Simulation summary

Calculations on Rh₃Al₂Pt₂₂ (Fmm2, No. 42) (middle pair) with HSE06 yield a mean density of states in a window of roughly ±0.4 eV centred on EF of 0.876 states/eV per atom.
With r2SCAN, we obtain for Ta substituting for Au in Au3Cu (Pm-3m) (1 in 24) a mean density of states in a window of roughly ±0.4 eV centred on EF of 0.369 states/eV per atom.
Calculations on a neutral H monovacancy (V_H) in ScHCl (R-3m, No. 166) (24-atom cell) with vdW-DF3-opt2 yield a mean density of states in a window of roughly ±0.4 eV centred on EF of 0.148 states/eV per atom.
Calculations on a Sn-for-Al substitution (Sn_Al) (site 1 of 3) in RuCu₄Al₁₀ (I4/mmm, No. 139) (1 in 20) with vdW-DF2 yield a mean density of states in a window of roughly ±0.4 eV centred on EF of 0.368 states/eV per atom.
With r2SCAN+SOC, we obtain for Sr₃Pd₄Sb₄ (Immm, No. 71) a mean density of states in a window of roughly ±0.4 eV centred on EF of 0.446 states/eV per atom.
Calculations on a Zn-for-As substitution (Zn_As) in Cu₃AsS₄ (P-43m, No. 215) (1 in 8) with r2SCAN+SOC yield a mean density of states in a window of roughly ±0.4 eV centred on EF of 0.410 states/eV per atom.
With HSE06, we obtain for Ag substituting for Cu in CeCu2In (Fm-3m) (1 in 16) a mean density of states in a window of roughly ±0.4 eV centred on EF of 0.299 states/eV per atom.
Calculations on a Pb-for-Al substitution (Pb_Al) in Ca₂Pd₄AlGe₃ (P-4m2, No. 115) (1 in 4) with r2SCAN+SOC yield a mean density of states in a window of roughly ±0.4 eV centred on EF of 0.477 states/eV per atom.